Calculated properties

compound; symmetry; case; functional; result
LiRh2Ga3; P-3m1; spin-orbit: if heavy; r2SCAN meta-GGA; "phonon-limited resistivity at 300 K along the best direction in r2SCAN, with any correction for spin-orbit coupling 16.05 μΩ cm; ratio of the highest to the lowest resistivity by direction in r2SCAN, with any correction for spin-orbit coupling 1.61; phonon-limited resistivity at 77 K by Ziman's formula in r2SCAN, with any correction for spin-orbit coupling 3.44 μΩ cm; rise of the phonon-limited resistivity with temperature at 300 K in r2SCAN, with any correction for spin-orbit coupling 0.353 % per K; Drude lifetime of the electrons at 300 K in r2SCAN, with any correction for spin-orbit coupling 7.8 fs; plasma energy in r2SCAN, with any correction for spin-orbit coupling 5.83 eV"
Sr9HO8; I4/mmm; spin-orbit: if heavy; r2SCAN meta-GGA; "phonon-limited resistivity at 300 K along the best direction in r2SCAN, with any correction for spin-orbit coupling 57.24 μΩ cm; ratio of the highest to the lowest resistivity by direction in r2SCAN, with any correction for spin-orbit coupling 1.18; phonon-limited resistivity at 77 K by Ziman's formula in r2SCAN, with any correction for spin-orbit coupling 6.51 μΩ cm; rise of the phonon-limited resistivity with temperature at 300 K 0.402 % per K; Drude lifetime of the electrons at 300 K in r2SCAN, with any correction for spin-orbit coupling 18.9 fs; plasma energy in r2SCAN, with any correction for spin-orbit coupling 2.02 eV"
Mg2ZrAlB8; P6/mmm; -; r2SCAN meta-GGA; phonon-limited resistivity at 300 K along the best direction in r2SCAN, with any correction for spin-orbit coupling 5.12 μΩ cm
Sc2B2Se; P-6m2; spin-orbit: if heavy; r2SCAN meta-GGA; "phonon-limited resistivity at 300 K along the best direction in r2SCAN, with any correction for spin-orbit coupling 15.92 μΩ cm; ratio of the highest to the lowest resistivity by direction in r2SCAN, with any correction for spin-orbit coupling 2.13; phonon-limited resistivity at 77 K by Ziman's formula 0.97 μΩ cm; rise of the phonon-limited resistivity with temperature at 300 K in r2SCAN, with any correction for spin-orbit coupling 0.482 % per K; Drude lifetime of the electrons at 300 K in r2SCAN, with any correction for spin-orbit coupling 13.9 fs; plasma energy in r2SCAN, with any correction for spin-orbit coupling 4.27 eV"
Sc2Mg12N3; P-3m1; spin-orbit: if heavy; r2SCAN meta-GGA; "phonon-limited resistivity at 300 K along the best direction in r2SCAN, with any correction for spin-orbit coupling 8.97 μΩ cm; ratio of the highest to the lowest resistivity by direction in r2SCAN, with any correction for spin-orbit coupling 112.91; phonon-limited resistivity at 77 K by Ziman's formula in r2SCAN, with any correction for spin-orbit coupling 1.58 μΩ cm; rise of the phonon-limited resistivity with temperature at 300 K in r2SCAN, with any correction for spin-orbit coupling 0.383 % per K; Drude lifetime of the electrons at 300 K in r2SCAN, with any correction for spin-orbit coupling 20.5 fs; plasma energy in r2SCAN, with any correction for spin-orbit coupling 4.22 eV"
Ti2Cu2Be15; R-3m; spin-orbit: if heavy; r2SCAN meta-GGA; "phonon-limited resistivity at 300 K along the best direction in r2SCAN, with any correction for spin-orbit coupling 14.64 μΩ cm; ratio of the highest to the lowest resistivity by direction in r2SCAN, with any correction for spin-orbit coupling 1.09; phonon-limited resistivity at 77 K by Ziman's formula in r2SCAN, with any correction for spin-orbit coupling 0.85 μΩ cm; rise of the phonon-limited resistivity with temperature at 300 K 0.487 % per K; Drude lifetime of the electrons at 300 K in r2SCAN, with any correction for spin-orbit coupling 18.5 fs; plasma energy in r2SCAN, with any correction for spin-orbit coupling 4.20 eV"
PdBe4B; R3m; spin-orbit: if heavy; r2SCAN meta-GGA; "phonon-limited resistivity at 300 K along the best direction in r2SCAN, with any correction for spin-orbit coupling 18.54 μΩ cm; ratio of the highest to the lowest resistivity by direction in r2SCAN, with any correction for spin-orbit coupling 1.04; phonon-limited resistivity at 77 K by Ziman's formula in r2SCAN, with any correction for spin-orbit coupling 1.41 μΩ cm; rise of the phonon-limited resistivity with temperature at 300 K 0.458 % per K; Drude lifetime of the electrons at 300 K in r2SCAN, with any correction for spin-orbit coupling 8.8 fs; plasma energy in r2SCAN, with any correction for spin-orbit coupling 5.41 eV"
Li3Co4Si8; Pm-3m; spin-orbit: if heavy; r2SCAN meta-GGA; "phonon-limited resistivity at 300 K along the best direction in r2SCAN, with any correction for spin-orbit coupling 9.62 μΩ cm; ratio of the highest to the lowest resistivity by direction in r2SCAN, with any correction for spin-orbit coupling 1.00; phonon-limited resistivity at 77 K by Ziman's formula in r2SCAN, with any correction for spin-orbit coupling 0.85 μΩ cm; rise of the phonon-limited resistivity with temperature at 300 K in r2SCAN, with any correction for spin-orbit coupling 0.416 % per K; Drude lifetime of the electrons at 300 K in r2SCAN, with any correction for spin-orbit coupling 29.4 fs; plasma energy in r2SCAN, with any correction for spin-orbit coupling 4.16 eV"
Ni4Al3Ge; Im-3m; spin-orbit: if heavy; r2SCAN meta-GGA; "phonon-limited resistivity at 300 K along the best direction in r2SCAN, with any correction for spin-orbit coupling 8.29 μΩ cm; ratio of the highest to the lowest resistivity by direction in r2SCAN, with any correction for spin-orbit coupling 1.00; phonon-limited resistivity at 77 K by Ziman's formula in r2SCAN, with any correction for spin-orbit coupling 1.26 μΩ cm; rise of the phonon-limited resistivity with temperature at 300 K in r2SCAN, with any correction for spin-orbit coupling 0.366 % per K; Drude lifetime of the electrons at 300 K in r2SCAN, with any correction for spin-orbit coupling 13.4 fs; plasma energy in r2SCAN, with any correction for spin-orbit coupling 6.63 eV"
ScRh2In; Fm-3m; spin-orbit: if heavy; r2SCAN meta-GGA; "phonon-limited resistivity at 300 K along the best direction in r2SCAN, with any correction for spin-orbit coupling 8.64 μΩ cm; ratio of the highest to the lowest resistivity by direction in r2SCAN, with any correction for spin-orbit coupling 1.00; phonon-limited resistivity at 77 K by Ziman's formula in r2SCAN, with any correction for spin-orbit coupling 1.29 μΩ cm; rise of the phonon-limited resistivity with temperature at 300 K in r2SCAN, with any correction for spin-orbit coupling 0.365 % per K; Drude lifetime of the electrons at 300 K in r2SCAN, with any correction for spin-orbit coupling 57.6 fs; plasma energy in r2SCAN 3.14 eV"
LaZn2Ga2; I4/mmm; spin-orbit: if heavy; r2SCAN meta-GGA; "phonon-limited resistivity at 300 K along the best direction in r2SCAN, with any correction for spin-orbit coupling 13.08 μΩ cm; ratio of the highest to the lowest resistivity by direction in r2SCAN, with any correction for spin-orbit coupling 1.17; phonon-limited resistivity at 77 K by Ziman's formula in r2SCAN, with any correction for spin-orbit coupling 2.51 μΩ cm; rise of the phonon-limited resistivity with temperature at 300 K in r2SCAN, with any correction for spin-orbit coupling 0.353 % per K; Drude lifetime of the electrons at 300 K in r2SCAN, with any correction for spin-orbit coupling 13.4 fs; plasma energy in r2SCAN, with any correction for spin-orbit coupling 5.16 eV"
LiCaMg4Pd; Cmcm; spin-orbit: if heavy; r2SCAN meta-GGA; "phonon-limited resistivity at 300 K along the best direction in r2SCAN, with any correction for spin-orbit coupling 12.00 μΩ cm; ratio of the highest to the lowest resistivity by direction in r2SCAN, with any correction for spin-orbit coupling 1.43; phonon-limited resistivity at 77 K by Ziman's formula in r2SCAN, with any correction for spin-orbit coupling 1.99 μΩ cm; rise of the phonon-limited resistivity with temperature at 300 K in r2SCAN, with any correction for spin-orbit coupling 0.369 % per K; Drude lifetime of the electrons at 300 K in r2SCAN, with any correction for spin-orbit coupling 15.6 fs; plasma energy in r2SCAN, with any correction for spin-orbit coupling 4.82 eV"
Sc7B10S2; P-6m2; spin-orbit: if heavy; r2SCAN meta-GGA; "phonon-limited resistivity at 300 K along the best direction in r2SCAN, with any correction for spin-orbit coupling 13.05 μΩ cm; ratio of the highest to the lowest resistivity by direction in r2SCAN, with any correction for spin-orbit coupling 3.35; phonon-limited resistivity at 77 K by Ziman's formula in r2SCAN, with any correction for spin-orbit coupling 0.53 μΩ cm; rise of the phonon-limited resistivity with temperature at 300 K 0.527 % per K; Drude lifetime of the electrons at 300 K in r2SCAN, with any correction for spin-orbit coupling 17.0 fs; plasma energy in r2SCAN, with any correction for spin-orbit coupling 4.12 eV"
RbK3O; Cmcm; spin-orbit: if heavy; r2SCAN meta-GGA; "phonon-limited resistivity at 300 K along the best direction in r2SCAN, with any correction for spin-orbit coupling 42.55 μΩ cm; ratio of the highest to the lowest resistivity by direction in r2SCAN, with any correction for spin-orbit coupling 2.00; phonon-limited resistivity at 77 K by Ziman's formula in r2SCAN, with any correction for spin-orbit coupling 12.77 μΩ cm; rise of the phonon-limited resistivity with temperature at 300 K in r2SCAN, with any correction for spin-orbit coupling 0.343 % per K; Drude lifetime of the electrons at 300 K in r2SCAN, with any correction for spin-orbit coupling 26.4 fs; plasma energy in r2SCAN, with any correction for spin-orbit coupling 1.82 eV"
divanadium carbide (V2C); Pnma; spin-orbit: if heavy; r2SCAN meta-GGA; "phonon-limited resistivity at 300 K along the best direction in r2SCAN, with any correction for spin-orbit coupling 38.54 μΩ cm; ratio of the highest to the lowest resistivity by direction in r2SCAN, with any correction for spin-orbit coupling 1.13; phonon-limited resistivity at 77 K by Ziman's formula in r2SCAN, with any correction for spin-orbit coupling 2.92 μΩ cm; rise of the phonon-limited resistivity with temperature at 300 K 0.439 % per K; Drude lifetime of the electrons at 300 K in r2SCAN, with any correction for spin-orbit coupling 29.9 fs; plasma energy in r2SCAN, with any correction for spin-orbit coupling 2.01 eV"
LiTi6C5O2; R-3m; spin-orbit: if heavy; r2SCAN meta-GGA; "phonon-limited resistivity at 300 K along the best direction in r2SCAN, with any correction for spin-orbit coupling 21.86 μΩ cm; ratio of the highest to the lowest resistivity by direction in r2SCAN, with any correction for spin-orbit coupling 51.13; phonon-limited resistivity at 77 K by Ziman's formula in r2SCAN, with any correction for spin-orbit coupling 1.37 μΩ cm; rise of the phonon-limited resistivity with temperature at 300 K 0.535 % per K; Drude lifetime of the electrons at 300 K in r2SCAN, with any correction for spin-orbit coupling 17.1 fs; plasma energy in r2SCAN, with any correction for spin-orbit coupling 2.97 eV"
molybdenum diboride (MoB2); R-3m; spin-orbit: if heavy; r2SCAN meta-GGA; "phonon-limited resistivity at 300 K along the best direction in r2SCAN, with any correction for spin-orbit coupling 5.79 μΩ cm; ratio of the highest to the lowest resistivity by direction in r2SCAN, with any correction for spin-orbit coupling 2.78; phonon-limited resistivity at 77 K by Ziman's formula in r2SCAN, with any correction for spin-orbit coupling 0.70 μΩ cm; rise of the phonon-limited resistivity with temperature at 300 K in r2SCAN, with any correction for spin-orbit coupling 0.496 % per K; Drude lifetime of the electrons at 300 K 34.0 fs; plasma energy in r2SCAN 3.77 eV"
YScAl6; P4/mmm; spin-orbit: if heavy; r2SCAN meta-GGA; "phonon-limited resistivity at 300 K along the best direction in r2SCAN, with any correction for spin-orbit coupling 7.64 μΩ cm; ratio of the highest to the lowest resistivity by direction in r2SCAN, with any correction for spin-orbit coupling 1.04; phonon-limited resistivity at 77 K by Ziman's formula in r2SCAN, with any correction for spin-orbit coupling 0.69 μΩ cm; rise of the phonon-limited resistivity with temperature at 300 K in r2SCAN, with any correction for spin-orbit coupling 0.398 % per K; Drude lifetime of the electrons at 300 K in r2SCAN, with any correction for spin-orbit coupling 18.7 fs; plasma energy in r2SCAN, with any correction for spin-orbit coupling 5.82 eV"
SrZnAl3; I4mm; spin-orbit: if heavy; r2SCAN meta-GGA; "phonon-limited resistivity at 300 K along the best direction in r2SCAN, with any correction for spin-orbit coupling 9.89 μΩ cm; ratio of the highest to the lowest resistivity by direction in r2SCAN, with any correction for spin-orbit coupling 4.73; phonon-limited resistivity at 77 K by Ziman's formula 1.65 μΩ cm; rise of the phonon-limited resistivity with temperature at 300 K in r2SCAN, with any correction for spin-orbit coupling 0.382 % per K; Drude lifetime of the electrons at 300 K in r2SCAN, with any correction for spin-orbit coupling 17.2 fs; plasma energy in r2SCAN, with any correction for spin-orbit coupling 4.60 eV"
YBeSi; I41md; spin-orbit: if heavy; r2SCAN meta-GGA; "phonon-limited resistivity at 300 K along the best direction in r2SCAN, with any correction for spin-orbit coupling 17.91 μΩ cm; ratio of the highest to the lowest resistivity by direction in r2SCAN, with any correction for spin-orbit coupling 1.08; phonon-limited resistivity at 77 K by Ziman's formula in r2SCAN, with any correction for spin-orbit coupling 1.47 μΩ cm; rise of the phonon-limited resistivity with temperature at 300 K in r2SCAN, with any correction for spin-orbit coupling 0.425 % per K; Drude lifetime of the electrons at 300 K in r2SCAN, with any correction for spin-orbit coupling 13.9 fs; plasma energy in r2SCAN, with any correction for spin-orbit coupling 4.32 eV"
TiAlB4; P6/mmm; spin-orbit: if heavy; r2SCAN meta-GGA; "phonon-limited resistivity at 300 K along the best direction in r2SCAN, with any correction for spin-orbit coupling 10.53 μΩ cm; ratio of the highest to the lowest resistivity by direction in r2SCAN, with any correction for spin-orbit coupling 1.13; phonon-limited resistivity at 77 K by Ziman's formula in r2SCAN, with any correction for spin-orbit coupling 0.37 μΩ cm; rise of the phonon-limited resistivity with temperature at 300 K in r2SCAN, with any correction for spin-orbit coupling 0.536 % per K; Drude lifetime of the electrons at 300 K in r2SCAN, with any correction for spin-orbit coupling 15.0 fs; plasma energy in r2SCAN, with any correction for spin-orbit coupling 5.35 eV"
Li2H; R-3m; spin-orbit: if heavy; r2SCAN meta-GGA; "phonon-limited resistivity at 300 K along the best direction in r2SCAN, with any correction for spin-orbit coupling 9.79 μΩ cm; ratio of the highest to the lowest resistivity by direction in r2SCAN, with any correction for spin-orbit coupling 1.85; phonon-limited resistivity at 77 K by Ziman's formula in r2SCAN, with any correction for spin-orbit coupling 0.76 μΩ cm; rise of the phonon-limited resistivity with temperature at 300 K in r2SCAN, with any correction for spin-orbit coupling 0.499 % per K; Drude lifetime of the electrons at 300 K 18.5 fs; plasma energy in r2SCAN 4.78 eV"
ScZrN2; R-3m; spin-orbit: if heavy; r2SCAN meta-GGA; "phonon-limited resistivity at 300 K along the best direction in r2SCAN, with any correction for spin-orbit coupling 13.16 μΩ cm; ratio of the highest to the lowest resistivity by direction in r2SCAN, with any correction for spin-orbit coupling 1.07; phonon-limited resistivity at 77 K by Ziman's formula 0.74 μΩ cm; rise of the phonon-limited resistivity with temperature at 300 K in r2SCAN, with any correction for spin-orbit coupling 0.475 % per K; Drude lifetime of the electrons at 300 K in r2SCAN, with any correction for spin-orbit coupling 8.5 fs; plasma energy in r2SCAN, with any correction for spin-orbit coupling 6.55 eV"
KRh2As2; I4/mmm; spin-orbit: if heavy; r2SCAN meta-GGA; "phonon-limited resistivity at 300 K along the best direction in r2SCAN, with any correction for spin-orbit coupling 16.91 μΩ cm; ratio of the highest to the lowest resistivity by direction in r2SCAN, with any correction for spin-orbit coupling 8.38; phonon-limited resistivity at 77 K by Ziman's formula in r2SCAN, with any correction for spin-orbit coupling 3.88 μΩ cm; rise of the phonon-limited resistivity with temperature at 300 K in r2SCAN, with any correction for spin-orbit coupling 0.360 % per K; Drude lifetime of the electrons at 300 K 17.7 fs; plasma energy in r2SCAN 3.40 eV"